DFT results

## 4H-SiC, vanadium substituting for carbon, 4H polytype, quasi-cubic C site, neutral charge state with 3 unpaired electrons, V relaxed off-site into an interstitial–vacancy-like pair
HSE06 results
remark: from a small supercell, whose images affect the defect strongly
distance from V to C (the 2nd to 3rd nearest C among the neighbors of V and of its starting site): 2.20 Å
stretching force constant between V and C (the 2nd to 3rd nearest C among the neighbors of V and of its starting site): 6.2 eV/Å²
distance from V to Si (the 4th nearest Si among the neighbors of V and of its starting site): 2.81 Å
stretching force constant between V and Si (the 4th nearest Si among the neighbors of V and of its starting site): -0.8 eV/Å²